Calculations on the reaction OH* + CF3COOH → O2CCF3* + H2O on a-HfO₂ (6.7 OH/nm²) (1.19 nm² surface unit cell, gas-phase pressure of 10 Pa) with transition-state theory on ωB97M-V//r²SCAN+rVV10 (remark: r2SCAN+rVV10 missed its lab check on sticking probabilities; an upper limit; no saddle was found; one patch of a glass that a learned potential made; with estimated vibrations) yield a base-10 logarithm of the reactive sticking coefficient, 250 °C of 0.0.
With r²SCAN-D4//ωB97X-D3(BJ), we obtain for the gas-phase dissociation IrCp(C2Me2) → IrCp + MeC≡CMe (C2Me2: 2-butyne) (remark: not checked against measurements) a bond cleavage energy at 0 K of 4.47 eV.
With HSE06 on r²SCAN geometries, we obtain for an O atom (bonded to 1 Ga and 2 Zn; 3.01 Å from the defect) at an O vacancy holding one H (charge -1; as H on metal; the missing O was bonded to 2 In and 1 Ga; nearest metals Ga at 1.8 Å, In at 1.8 Å, In at 2.0 Å, Ga at 3.2 Å and Ga at 3.2 Å) in amorphous In-Ga-Zn-O (In:Ga:Zn = 1:3:2) (remark: such values missed their lab check; a learned potential made the glass; it may ionize in a larger cell; metals trap two of the electrons, and in HSE06 such forms are almost never as stable as charge +1) a ¹⁷O QCC (C_Q) of 4.70 MHz.
Calculations on the gas-phase reaction PtO2 → Pt + O2 with PBE0-D3(BJ) yield an imaginary-mode wavenumber at the first-order saddle point, sign dropped of 576 1/cm, a stretched Pt-O bond length in the TS geometry (bond breaking) of 1.875 Å and an oxygen–oxygen distance in the transition state (bond being made) of 1.884 Å.
Calculations on SiCl₃N(CH₃)₂(a) → N(CH₃)₂(a) + SiCl₃(a) at the Si-terminated NiSi₂(111) surface with optB88-vdW//rev-vdW-DF2 (remark: not checked against measurements) yield a reaction energy E_rxn, non-interacting separate adsorbates of -0.73 eV.
Calculations on the gas-phase electron-impact dissociative ionization Os(OH)₄ + e⁻ → OH⁺ + Os(OH)₃ + 2e⁻ with ωB97M-V//ωB97X-D3(BJ) (remark: not checked against measurements; a ground state's spin is unsure) yield a 0 K thermochemical threshold energy of 16.06 eV.
Calculations on the gas-phase ion-pair formation e⁻ + EtOH → CH2OH⁺ + CH3⁻ + e⁻ (parent molecule: ethanol) with r²SCAN-D4//ωB97X-D3(BJ) (remark: not checked against measurements) yield a 0 K thermochemical threshold energy of 11.19 eV.
With PBE0-D3(BJ)/SMD//B3LYP-D4, we obtain for the Si(OH)₃-N(SiH₃)₂ + 2 HF reaction in water (Si–N cleavage, silicon nitride cluster model) (3 extra explicit H2O, [preassociated etchant] = 1 M, associative mechanism) (remark: this method missed its lab check; the change with temperature is unreliable; ωB97M-V's Si-N barriers are far below those from measured etch rates) a log10 of the per-bond transition state theory rate in s⁻¹ at 80 °C with 1 M preformed etchant complex of 1.3.
Calculations on an In atom (neighbours O at 2.04, 2.09, 2.12 and 2.20 Å; nearest metal Ga at 3.26 Å; 2.16 Å from the defect) with the most spin in its sphere at an O vacancy (charge +1; the missing O was bonded to 2 In and 2 Zn; nearest metals Zn at 1.9 Å, In at 2.2 Å, In at 2.3 Å, Zn at 2.5 Å and Zn at 3.2 Å) in amorphous InGaZnO4 (cooled at 270 K/ps) with DFT-r2SCAN (remark: a learned potential made the glass; this form is never the stable one in HSE06) yield an integrated s spin density within the atom's PAW sphere of 0.051 electrons, a p component of the local spin magnetization in the PAW sphere of 0.028 electrons and an on-site d spin population (PAW sphere) of 0.007 electrons.
Calculations on cubic zinc-blende AlN with 16.7% of the cations substituted by Mg and 16.7% by Ti (stress-free, Al₃₂Mg₈Ti₈N₄₈ SQS supercell, one configuration) with DFT (LDA) (remark: not checked against measurements) yield an energy referenced to the wurtzite polymorph of 45.1 meV per formula unit.
Calculations on [Ru(C₆H₅O₂)(H₂O)₄]2+ in water (octahedral, doublet, ligand bound by 1 phenolic O and 1 phenolic OH, protonated at coordinated phenolic O; ligand, in any protonation state: catecholate) with B3LYP-D4/C-PCM with no outer waters yield a maximum harmonic frequency ω_max of 3797 1/cm.
Calculations on orthorhombic palladium monosilicide (relaxed using the r2SCAN functional, b the shortest axis and c the longest) with DFT-HSE06 yield a ballistic-limit conductance per cross-sectional area, current crossing the (111) plane of 0.556 ×10¹⁵ S/m².